Computed values

Within r2SCAN, the Nb-Pd-Al compound Nb$_2$Pd$_9$Al in No. 123 is found to have an electronic DOS at the Fermi energy of 0.69 per eV per atom.